Calculations on one In atom adsorbed on a freestanding 1H-MoS2 monolayer bearing one upper-surface V_S, at 4% biaxial tension with r²SCAN+rVV10 (remark: this method missed its lab check) yield an energy relative to an adatom on the pristine sheet (at its deepest site) of -0.93 eV and an energy relative to an adatom on the pristine sheet (at the transition state for passing through) of 3.63 eV.
With RPBE-D3(0) on r²SCAN+rVV10 geometries, we obtain for one F atom on free-standing monovacancy (V_C) graphene (remark: barely checked against measurements) an energy relative to an adatom on the pristine sheet (at its deepest site) of -3.08 eV.